Calculated properties

TbFeN2 in P4/mmm; r2SCAN; ΔHf -1.03 eV/atom
Re-Al compound ReAl in P4/nmm; r2SCAN; ΔHf -0.36 eV/atom